compound; case; method; remark; result
Si(100)-(2×1) with every dimer capped by one OH and one H, the OH groups aligned on one side of the row; Mg atom (bonded to 10 C, and to O of the surface) of intact adsorbed MgCp2, θ = 0.85 nm⁻²; r²SCAN ΔSCF on r²SCAN+rVV10 geometries; not checked against measurements; "core-level Mg 2p3/2 binding-energy shift (relative to Mg bonded to 10 C in gaseous MgCp2) -1.26 eV; initial-state part of the Mg 2p3/2 shift (relative to Mg bonded to 10 C in gaseous MgCp2) -0.20 eV; final-state (screening) part of the Mg 2p3/2 shift (relative to Mg bonded to 10 C in gaseous MgCp2) -1.06 eV"
bare NiSi(010), in the setting Pnma, whose b is the shortest axis; "Mg atom (in C5H5Mg; bonded to 5 C, and to 2 Ni of the surface) of reacted MgCp2 (split into C5H5Mg (on Ni) and C5H5 (on Ni and Si)), coverage 0.89 per nm²"; PBEsol ΔSCF on r²SCAN+rVV10 geometries; "not checked against measurements; the thin slab distorts; the surface is metastable, as it has a lower form; other products may be lower"; core-level Mg 2p3/2 binding-energy shift (relative to Mg bonded to 10 C in gaseous MgCp2, after adding the adsorbate-free surface's work function) -1.78 eV
MgO(111) after surface hydroxylation, with 13.1 OH/nm² in bridging positions; "surface Mg atom (bonded to 5 O, and to O of the adsorbate; 1.1 Å below the adsorbate-free surface's top heavy atom; one of 3 alike) beside the adsorbed product of the step OH* + MeSO3H → O3SMe* + H2O, θ = 1.09 nm⁻²"; PBEsol ΔSCF on r²SCAN+rVV10 geometries; "its lab check passed, but had no case like this; the product may have lower forms"; core-level Mg 2p3/2 binding-energy shift (relative to the substrate's own line) 0.28 eV
hydroxylated α-Al2O3(0001), with 15.3 bridging OH per nm²; "Mg atom (in C5H5Mg; bonded to 5 C, and to 3 O of the surface) of the adsorbed product of the step O-H* + MgCp2 → O-Mg(C5H5)* + CpH, coverage 0.73 per nm²"; r²SCAN ΔSCF on r²SCAN+rVV10 geometries; "not checked against measurements; the product may have lower forms"; "core-level Mg 2p3/2 binding-energy shift (relative to Mg bonded to 10 C in gaseous MgCp2) -2.84 eV; initial-state part of the Mg 2p3/2 shift (relative to Mg bonded to 10 C in gaseous MgCp2) -2.27 eV; final-state (screening) part of the Mg 2p3/2 shift (relative to Mg bonded to 10 C in gaseous MgCp2) -0.57 eV"
amorphous SiO₂ with 4.1 OH groups/nm²; Mg atom (bonded to 6 C, and to 2 O of the surface) of intact adsorbed MgCp2, θ = 0.69 nm⁻²; r²SCAN ΔSCF on r²SCAN+rVV10 geometries; "not checked against measurements; one small patch, and a learned potential made the glass; the surface is metastable, as it has a lower form; partly dissociated, with a bond stretched by over 18%"; "core-level Mg 2p3/2 binding-energy shift (relative to Mg bonded to 10 C in gaseous MgCp2) -0.82 eV; initial-state part of the Mg 2p3/2 shift (relative to Mg bonded to 10 C in gaseous MgCp2) -0.19 eV; final-state (screening) part of the Mg 2p3/2 shift (relative to Mg bonded to 10 C in gaseous MgCp2) -0.63 eV"